Simulation summary

1. (110) tetragonal Sc7As3 surface in I4/mcm: r²SCAN (remark: on the Sc side of (110), with the saddle 0.17 eV below the gas) r²SCAN barrier height Eb for dissociative chemisorption of gaseous H2 0 eV
2. (110) monoclinic BaRu2O8 surface in C2/m: r²SCAN (remark: on (110), nearest to O) r²SCAN barrier height Eb for dissociative chemisorption of gaseous H2 0.6 eV, TS energy for H2 bond scission calculated with the r2SCAN meta-GGA 0.60 eV
3. Hg2Ru2O7 in Fd-3m, (110) surface: r²SCAN (remark: on the second side of (110), nearest to Hg and O) r²SCAN barrier height Eb for dissociative chemisorption of gaseous H2 0.469 eV, TS energy for H2 bond scission calculated with the r2SCAN meta-GGA 0.47 eV
4. Ti6Ga2O in P-3m1, (20-21) surface: r²SCAN (remark: on (20−21), with the saddle 0.47 eV below the gas) r²SCAN barrier height Eb for dissociative chemisorption of gaseous H2 0 eV
5. (100) orthorhombic Ca4Al2N surface in Cmmm: r²SCAN (remark: on (100), next to Ca) r²SCAN barrier height Eb for dissociative chemisorption of gaseous H2 0.05 eV, r2SCAN E_act for H2_ads dissociation 0.13 eV, TS energy for H2 bond scission calculated with the r2SCAN meta-GGA 0.05 eV
6. (010) monoclinic AgCuZnSiTe4 surface in Pc: r²SCAN (remark: on (010), next to Te and Zn) r²SCAN barrier height Eb for dissociative chemisorption of gaseous H2 1.473 eV, TS energy for H2 bond scission calculated with the r2SCAN meta-GGA 1.47 eV, r2SCAN final-state (FS) energy of H2 split into neighbouring adsorbates 1.15 eV
7. (100) cubic Zn3BeTe4 surface in P-43m: r²SCAN (remark: on (100), next to Te and Zn) r²SCAN barrier height Eb for dissociative chemisorption of gaseous H2 1.123 eV, r2SCAN final-state (FS) energy of H2 split into neighbouring adsorbates 0.80 eV, TS energy for H2 bond scission calculated with the r2SCAN meta-GGA 1.12 eV
8. (101) orthorhombic CaNbO3 surface in Pnma: the study of a molecule's splitting in DFT (r2SCAN, on a path from the gas that only a learned potential relaxed) (remark: on (101)) r²SCAN barrier height Eb for dissociative chemisorption of gaseous H2 0 eV
9. (010) monoclinic Ag2CdGeSe4 surface in Pc: r²SCAN (remark: on (010), next to Cd and Se) r²SCAN barrier height Eb for dissociative chemisorption of gaseous H2 1.442 eV, TS energy for H2 bond scission calculated with the r2SCAN meta-GGA 1.44 eV, r2SCAN final-state (FS) energy of H2 split into neighbouring adsorbates 1.14 eV
10. (001) tetragonal MnAl2 surface in P4/mmm: r²SCAN (remark: on (001), nearest to Al) r²SCAN barrier height Eb for dissociative chemisorption of gaseous H2 0.446 eV, TS energy for H2 bond scission calculated with the r2SCAN meta-GGA 0.45 eV
11. (001) triclinic Pr2Mo4O15 surface in P-1: r²SCAN (remark: on (001), next to O and Pr) r²SCAN barrier height Eb for dissociative chemisorption of gaseous H2 1.504 eV, r2SCAN E_act for H2_ads dissociation 1.66 eV, TS energy for H2 bond scission calculated with the r2SCAN meta-GGA 1.50 eV
12. (100) cubic GeSi7 surface in P-43m: r²SCAN (remark: on (100), nearest to Si) r²SCAN barrier height Eb for dissociative chemisorption of gaseous H2 0.061 eV, TS energy for H2 bond scission calculated with the r2SCAN meta-GGA 0.06 eV
13. LaCo2 in P6/mmm, (10-11) surface: the study of a molecule's splitting in DFT (r2SCAN, on a path from the gas that only a learned potential relaxed) (remark: on (10−11)) r²SCAN barrier height Eb for dissociative chemisorption of gaseous H2 0 eV
14. (011) MnP-type iridium monosilicide surface in Pnma: r²SCAN (remark: on (011), nearest to Ir) r²SCAN barrier height Eb for dissociative chemisorption of gaseous H2 0.078 eV, TS energy for H2 bond scission calculated with the r2SCAN meta-GGA 0.08 eV
15. (11-20) trigonal Hg5TeS4 surface in P3m1: r²SCAN (remark: on (11−20), next to Hg and S) r²SCAN barrier height Eb for dissociative chemisorption of gaseous H2 1.011 eV, r2SCAN final-state (FS) energy of H2 split into neighbouring adsorbates 0.52 eV, TS energy for H2 bond scission calculated with the r2SCAN meta-GGA 1.01 eV
16. (11-20) hexagonal Ti3C2P surface in P63/mmc: r²SCAN (remark: on (11−20), with the saddle 0.29 eV below the gas) r²SCAN barrier height Eb for dissociative chemisorption of gaseous H2 0 eV
17. (101) monoclinic Cu2Al2TeS3 surface in C2: r²SCAN (remark: on (101), next to Al and S) r²SCAN barrier height Eb for dissociative chemisorption of gaseous H2 0.623 eV, r2SCAN E_act for H2_ads dissociation 0.68 eV, TS energy for H2 bond scission calculated with the r2SCAN meta-GGA 0.62 eV, r2SCAN final-state (FS) energy of H2 split into neighbouring adsorbates -0.40 eV
18. (111) cubic Mn2Co21B6 surface in Fm-3m: r²SCAN (remark: on the Co side of (111), next to Co) r²SCAN barrier height Eb for dissociative chemisorption of gaseous H2 0.03 eV
19. (0001) trigonal Bi3SbTe2 surface in P-3m1: r²SCAN (remark: on (0001), nearest to Sb) r²SCAN barrier height Eb for dissociative chemisorption of gaseous H2 1.79 eV, TS energy for H2 bond scission calculated with the r2SCAN meta-GGA 1.79 eV, r2SCAN final-state (FS) energy of H2 split into neighbouring adsorbates 1.42 eV
20. (0001) hexagonal YHf3N4 surface in P63/mmc: r²SCAN (remark: on (0001), nearest to Y) r²SCAN barrier height Eb for dissociative chemisorption of gaseous H2 0.077 eV
21. (11-20) rhombohedral ZnAlSbTe surface in R3m: r²SCAN (remark: on (11−20), nearest to Al) r²SCAN barrier height Eb for dissociative chemisorption of gaseous H2 0.977 eV, TS energy for H2 bond scission calculated with the r2SCAN meta-GGA 0.98 eV
22. Y2CuS in Cmcm, (010) surface: the study of a molecule's splitting in DFT (r2SCAN, on a path from the gas that only a learned potential relaxed) (remark: on the Y side of (010)) r²SCAN barrier height Eb for dissociative chemisorption of gaseous H2 0 eV